{"formula": "AlOs", "sg": "Pm-3m, No. 221", "case": "iron diffusing by the vacancy mechanism, substitutional on the Os site, paired with V_Os", "xc": "RPBE on r²SCAN geometries", "remark": "the same calculation in r2SCAN missed its lab check; an upper bound", "Q at fixed vacancy concentration [eV]": 2.58}
{"formula": "Pd2Si", "sg": "P-62m, No. 189", "case": "lanthanum diffusing by the vacancy mechanism, substitutional on the Pd site, paired with V_Pd", "xc": "r2SCAN meta-GGA", "remark": "this method missed its lab check; the whole cell distorts, so it may depend on the cell's size", "Q at fixed vacancy concentration [eV]": 0.77}
{"formula": "Si2Ti", "sg": "Cmcm, No. 63", "case": "iridium diffusing by the vacancy mechanism, Ti-site substitution plus Ti vacancy, a < c < b cell convention", "xc": "RPBE on r²SCAN geometries", "remark": "the same calculation in r2SCAN missed its lab check", "Q at fixed vacancy concentration [eV]": 3.61}
{"formula": "Ni3Si", "sg": "Pm-3m, No. 221", "case": "tantalum diffusing by the vacancy mechanism, substitutional on the Ni site, paired with V_Ni", "xc": "PBEsol on r²SCAN geometries", "remark": "the same calculation in r2SCAN missed its lab check; an upper bound", "Q at fixed vacancy concentration [eV]": 0.75}
{"formula": "AlIr", "sg": "Pm-3m, No. 221", "case": "rhodium diffusing by the vacancy mechanism, substitutional on the Al site, paired with V_Al", "xc": "PBEsol on r²SCAN geometries", "remark": "the same calculation in r2SCAN missed its lab check; may not be converged with the cell's size; an upper bound", "Q at fixed vacancy concentration [eV]": 2.36}
{"formula": "NiAl", "sg": "Pm-3m", "case": "Nb migration by the vacancy mechanism, on Al's site, paired with a vacancy of Al", "xc": "r2SCAN meta-GGA", "remark": "this method missed its lab check; an upper bound", "Q at fixed vacancy concentration [eV]": 1.79}
{"formula": "RuTi", "sg": "Pm-3m, No. 221", "case": "gold diffusing by the vacancy mechanism, substitutional on the Ti site, paired with V_Ti", "xc": "optB86b-vdW on r²SCAN geometries", "remark": "the same calculation in r2SCAN missed its lab check; may not be converged with the cell's size; an upper bound", "Q at fixed vacancy concentration [eV]": 2.93}
{"formula": "CMo", "sg": "P-6m2, No. 187", "case": "zirconium diffusing by the vacancy mechanism, substitutional on the Mo site, paired with V_Mo", "xc": "optB86b-vdW on r²SCAN geometries", "remark": "the same calculation in r2SCAN missed its lab check", "Q at fixed vacancy concentration [eV]": 2.61}
{"formula": "CNTi2", "sg": "I4_1/amd, No. 141", "case": "osmium diffusing by the vacancy mechanism, alloy with ordered site occupancy, diffusing atom at a Ti lattice site, forming a pair with a missing Ti atom", "xc": "PBEsol on r²SCAN geometries", "remark": "the same calculation in r2SCAN missed its lab check", "Q at fixed vacancy concentration [eV]": 3.94}
{"formula": "SiTi", "sg": "Pnma, No. 62", "case": "iron diffusing by the vacancy mechanism, replacing titanium, paired with a titanium vacancy, with b < c < a", "xc": "optB86b-vdW on r²SCAN geometries", "remark": "the same calculation in r2SCAN missed its lab check", "Q at fixed vacancy concentration [eV]": 2.79}
{"formula": "NV", "sg": "P-6m2, No. 187", "case": "tin diffusing by the vacancy mechanism, substitutional on the N site, paired with V_N", "xc": "RPBE on r²SCAN geometries", "remark": "the same calculation in r2SCAN missed its lab check; a structure wasn't relaxed in its final electronic state; an upper bound", "Q at fixed vacancy concentration [eV]": 2.71}
{"formula": "Ti3SiC2", "sg": "P63/mmc", "case": "Rh migration by the vacancy mechanism, on Si's site, paired with a vacancy of Si", "xc": "RPBE on r²SCAN geometries", "remark": "the same calculation in r2SCAN missed its lab check; a lower path may be missing", "Q at fixed vacancy concentration [eV]": 0.76}
{"formula": "CHf", "sg": "Fm-3m, No. 225", "case": "tungsten diffusing by the vacancy mechanism, substitutional on the Hf site, paired with V_Hf", "xc": "RPBE on r²SCAN geometries", "remark": "the same calculation in r2SCAN missed its lab check; a lower path may be missing", "Q at fixed vacancy concentration [eV]": 5.08}
{"formula": "AuAl2", "sg": "Fm-3m", "case": "Ag migration by the vacancy mechanism, on Al's site, paired with a vacancy of Al", "xc": "PBEsol on r²SCAN geometries", "remark": "the same calculation in r2SCAN missed its lab check", "Q at fixed vacancy concentration [eV]": 0.86}
{"formula": "NTi2", "sg": "P4_2/mnm, No. 136", "case": "iron diffusing by the vacancy mechanism, substitutional on the Ti site, paired with V_Ti", "xc": "PBEsol on r²SCAN geometries", "remark": "the same calculation in r2SCAN missed its lab check", "Q at fixed vacancy concentration [eV]": 1.87}
{"formula": "NZr", "sg": "Fm-3m, No. 225", "case": "iridium diffusing by the vacancy mechanism, substitutional on the Zr site, paired with V_Zr", "xc": "RPBE on r²SCAN geometries", "remark": "the same calculation in r2SCAN missed its lab check", "Q at fixed vacancy concentration [eV]": 2.29}
{"formula": "MoN", "sg": "Pnma", "case": "Mg migration by the vacancy mechanism, on Mo's site, paired with a vacancy of Mo, axes b < c < a", "xc": "RPBE on r²SCAN geometries", "remark": "the same calculation in r2SCAN missed its lab check; the perfect host can distort, which makes this less sure; a structure wasn't relaxed in its final electronic state", "Q at fixed vacancy concentration [eV]": 2.52}
{"formula": "B2Hf", "sg": "P6/mmm, No. 191", "case": "rhenium diffusing by the vacancy mechanism, substitutional on the Hf site, paired with V_Hf", "xc": "PBEsol on r²SCAN geometries", "remark": "the same calculation in r2SCAN missed its lab check; may not be converged with the cell's size", "Q at fixed vacancy concentration [eV]": 5.53}
{"formula": "NiSi2", "sg": "Fm-3m", "case": "Ru migration by the vacancy mechanism, on Ni's site, paired with a vacancy of Ni", "xc": "optB86b-vdW on r²SCAN geometries", "remark": "the same calculation in r2SCAN missed its lab check; an upper bound", "Q at fixed vacancy concentration [eV]": 3.68}
{"formula": "N3Nb4", "sg": "I4/mmm, No. 139", "case": "calcium diffusing by the vacancy mechanism, substitutional on the Nb site, paired with V_Nb", "xc": "optB86b-vdW on r²SCAN geometries", "remark": "the same calculation in r2SCAN missed its lab check", "Q at fixed vacancy concentration [eV]": 3.34}
{"formula": "B2Ta", "sg": "P6/mmm, No. 191", "case": "indium diffusing by the vacancy mechanism, substitutional on the Ta site, paired with V_Ta", "xc": "PBEsol on r²SCAN geometries", "remark": "the same calculation in r2SCAN missed its lab check", "Q at fixed vacancy concentration [eV]": 5.76}
{"formula": "IrSi", "sg": "Pnma, No. 62", "case": "platinum diffusing by the vacancy mechanism, Si sublattice, paired with V_Si, lattice parameters b < a < c", "xc": "PBEsol on r²SCAN geometries", "remark": "the same calculation in r2SCAN missed its lab check; an upper bound", "Q at fixed vacancy concentration [eV]": 0.39}
{"formula": "WC", "sg": "P-6m2", "case": "K migration by the vacancy mechanism, on W's site, paired with a vacancy of W", "xc": "r2SCAN meta-GGA", "remark": "this method missed its lab check; may not be converged with the cell's size", "Q at fixed vacancy concentration [eV]": 1.96}
{"formula": "NbB2", "sg": "P6/mmm", "case": "Ni migration by the vacancy mechanism, on Nb's site, paired with a vacancy of Nb", "xc": "RPBE on r²SCAN geometries", "remark": "the same calculation in r2SCAN missed its lab check", "Q at fixed vacancy concentration [eV]": 4.62}